DFT results

Within r²SCAN, cubic In₂O₃ (space group Ia-3) in which P replaces 3.12% of the In atoms (9.5×10²⁰ cm⁻³) (periodic array of neutral dopants, site beside 6 O, at the undoped r2SCAN lattice, a competing form, moved to the site beside 6 O, site symmetry -3) (remark: not checked against measurements) is found to have an energy relative to the preferred form with site symmetry 2 of 0.89 eV, a mean nearest-neighbor distance of P of 1.782 Å and a displacement of P from the lattice site of 0.00 Å.